Computed values

Q: What does r2SCAN give for a Nb₃Ge/Ga₂AsSb (001) Schottky contact?
A: The specific interfacial energy is 0.21 J/m2.

Q: What does r2SCAN give for a ScAl₃/AlN (101̄0) Schottky contact?
A: The specific interfacial energy is 2.09 J/m2.

Q: What does r2SCAN give for RhBi on GaN(000-1)?
A: The specific interfacial energy is 1.85 J/m2.

Task: estimate the r2SCAN result for an YPb₃/AlGaN₂ (101̄0) Schottky contact.
Answer: specific interfacial energy 0.43 J/m2

Q: What does r2SCAN give for an YPt₃/GaN (0001) Schottky contact?
A: The specific interfacial energy is 1.13 J/m2.

Task: estimate the r2SCAN result for Ir on InAlP2(001).
Answer: specific interfacial energy 0.63 J/m2

Task: estimate the r2SCAN result for a RhPb/6H-SiC (0001̄) Schottky contact.
Answer: specific interfacial energy 0.45 J/m2

Task: estimate the r2SCAN result for a MoNi₃/GaP (110) Schottky contact.
Answer: specific interfacial energy 0.69 J/m2